DFT results

At the r2SCAN meta-GGA level, the (010) surface of CuGaSTe (Cc) (8.0 Å film) shows an IP of 5.2 eV.